Simulation summary

We ran HSE06+D3 on CSe2 (No. 136) (at p = 1 GPa) and found that its calculated Eg is 2.78 eV.

We ran PBEsol on CuPdCo4 (No. 174) (uniaxial strain ∥ [11-20]: -0.8%) and found that its calculated Eg is 0.00 eV.